Calculated properties

[r2SCAN] PdPtAl3 [P3m1]: interband contribution to ε_2 at 0.5 eV = 18, interband contribution to ε_2 at 0.75 eV = 14, interband contribution to ε_2 at 1 eV = 14, interband contribution to ε_2 at 1.25 eV = 11, interband contribution to ε_2 at 1.5 eV = 9.8, interband contribution to ε_2 at 2 eV = 16
[r2SCAN+rVV10] Na2Ga3Sb3 [Pnma]: ΔE(VB1–VB2) = 0.11 eV
[r2SCAN] SrPtZn [P4/nmm]: strontium electric field gradient (V_zz) = 0.19 ×10²¹ V/m², electric field gradient asymmetry η at the strontium nucleus = 0.00, abs(C_Q) for Sr = 1.37 MHz, max. NQR freq. (Sr) = 0.228 MHz, zinc electric field gradient (V_zz) = 0.52 ×10²¹ V/m², electric field gradient asymmetry η at the zinc nucleus = 0.00
[r2SCAN] KNaCmF6 [P-3]: closest curium–fluorine separation = 2.20 Å, shortest Na–F distance = 2.25 Å, shortest K–F distance = 2.61 Å